Simulation summary

A substitutional Zr impurity at the Ta site (Zr_Ta) in V2Ta2C3 (space group P-1) (substitution level 1/10) was studied in r2SCAN+SOC (remark: doubtful: it includes the strain energy of another functional's geometry), where its ΔE_sub equals -0.43 eV.
Within r2SCAN+rVV10, a substitutional Ni impurity at the Cu site (Ni_Cu) in Cu4ScLa (space group Cmmm) (substitution level 1/16) (remark: doubtful: it includes the strain energy of another functional's geometry) is found to have a ΔE_sub of -0.17 eV.
Within HSE06 hybrid DFT, a substitutional Ge impurity at the Al site (Ge_Al) in MoSi2-type AlAu2 (space group I4/mmm) (substitution level 1/16) is found to have a ΔE_sub of 1.59 eV.
Within r2SCAN meta-GGA, a substitutional Si impurity at the Mg site (Si_Mg) in rock-salt MgSe (substitution level 1/27) is found to have a ΔE_sub of 3.55 eV.
Within HSE06 hybrid DFT, a substitutional Tl impurity at the Al site (Tl_Al) in AlNi4Ge (space group Pmc2_1) (substitution level 1/4) is found to have a ΔE_sub of 2.82 eV.
A substitutional Te impurity at the Br site (Te_Br) (5-fold site) in BeCsBr3 (space group C2/m) (substitution level 1/24) was studied in HSE06 hybrid DFT, where its ΔE_sub equals 2.73 eV.
Within TM, a substitutional W impurity at the Ag site (W_Ag) in chalcopyrite AlAgTe2 (substitution level 1/8) (remark: doubtful: it includes the strain energy of another functional's geometry) is found to have a ΔE_sub of 5.02 eV.
Within r2SCAN+D4, Cu substituting for Cd (4-fold site) in Cd2OS (space group Pnma) (1 in 16) is found to have a ΔE_sub of 1.57 eV.